First-principles data

Crystal, Case, Functional, Remark, Result
Al on Hf's site in a stack of amorphous HfO₂ between TiN(001) electrodes, "at interface 1: 3.2 Å into the amorphous HfO₂ from the electrode's outer plane, 1 N + 5 O neighbours, 8.6×10¹³ cm⁻²", PBEsol, one site in one model; the defect moves or rebonds away from this site, "number of electrons donated to the metal gate by the defect, Bader partitioning -0.45; Q_Bader(Al) 2.52 e"
"interstitial carbon in an amorphous Al₂O₃ stack between TiN(001) electrodes, enriched by 5.2 O per nm²", "1.9 Å from the outermost electrode layer at interface 1, areal density 8.6×10¹³ cm⁻²", r2SCAN, one site in one model, "number of electrons donated to the metal gate by the defect, Bader partitioning 0.67; d(C–O), shortest bond of the C atom 1.140 Å; Q_Bader(C) 1.01 e"